A nickel-for-nitrogen substitution (Ni_{N}) in titanium mononitride (Fm-3m) was studied in r2SCAN, where its q_Bader(Ni) equals -1.28 e, its local magnetic moment on Ni equals 0.0 μB, its defect relaxation volume equals 8.4 Å3 and its shortest nickel-titanium distance equals 2.25 Å. Within r2SCAN on r2SCAN+rVV10 geometries, a surface Ni atom (bonded to 6 Al and 4 Ni, and to W of the adsorbate; 0.2 Å below the adsorbate-free surface's top heavy atom) beside intact adsorbed WCl5 on clean NiAl(110) surface (coverage = 1.08/nm2) is found to have a Bader atomic charge q(Ni) in the electronic ground state of -2.06 e and a Ni atomic spin moment (ground state) of 0.11 μB. Within r2SCAN+rVV10, one Ni atom on free-standing monolayer 1H-WSe2 with two neighbouring Se vacancies in the upper face (where it lands from above) is found to have a QTAIM charge of Ni of -0.13 e, a Hirshfeld atomic spin moment, Ni of 0.00 μB, a total spin magnetic moment of 0 μB and a r_min(Ni–W) of 2.43 Å. Within rev-vdW-DF2, single Ni atom on freestanding 1H-phase TaS2 monolayer with two S vacancies on opposite faces at nearest sites (at its final position after adsorption) is found to have a QTAIM charge of Ni of -0.53 e, a Hirshfeld atomic spin moment, Ni of 0.00 μB, a total spin magnetic moment of 0 μB and a r_min(Ni–Ta) of 2.45 Å. A Ni atom (bonded to 8 C) of intact adsorbed NiCp2 on bare NiSi(010), in the setting Pnma, whose b is the shortest axis (coverage 0.89 per nm²) was studied in r2SCAN on r2SCAN+rVV10 geometries (remark: the thin slab distorts; the surface is metastable, as it has a lower form; partly dissociated, with a bond stretched by over 18%; a charge-transfer final state, so the main line may lie higher), where its q_Bader(Ni) with the core hole (hole charge included) equals 0.66 e and its Bader electrons gained by the adsorbate upon core-hole creation (overestimates the charge transfer) equals 0.76. Ni migration by the interstitial mechanism in TaC (Fm-3m) was studied in r2SCAN, where its Bader charge on Ni at the saddle point equals -0.16 e, its μ(Ni) at the transition state equals 0.0 μB, its relaxation volume ΔV_rel at the transition state equals 17.4 Å3, its nearest nickel-carbon distance at the transition state equals 1.82 Å and its nearest nickel-tantalum distance at the transition state equals 2.13 Å. single nickel atom on free-standing graphene with a C monovacancy under a 4% biaxial tensile strain (at its final position after adsorption) was studied in r2SCAN+rVV10, where its QTAIM charge of Ni equals 0.61 e, its Hirshfeld atomic spin moment, Ni equals 0.00 μB, its total spin magnetic moment equals 0 μB and its r_min(Ni–C) equals 1.80 Å. Within r2SCAN, Ni migration by the vacancy mechanism in TaN (P-6m2) (on N's site, paired with a vacancy of N) is found to have a Bader charge on Ni at the saddle point of -1.07 e, a μ(Ni) at the transition state of 0.0 μB, a relaxation volume ΔV_rel at the transition state of 11.3 Å3, a nearest nickel-tantalum distance at the transition state of 2.27 Å and a nearest nickel-nitrogen distance at the transition state of 2.94 Å. one Ni atom on free-standing single-layer 1H-MoS2 with 2 S vacancies at nearest separation across the two faces, at +6% (tensile) biaxial strain (at its final position after adsorption) was studied in r2SCAN+rVV10, where its QTAIM charge of Ni equals -0.50 e, its Hirshfeld atomic spin moment, Ni equals 0.03 μB, its total spin magnetic moment equals 2 μB and its r_min(Ni–Mo) equals 2.28 Å.